Calculated properties

formula	space group	case	method	volume per atom [A^3/atom]
Se2S	P21	at 8 GPa	rev-vdW-DF2	20.3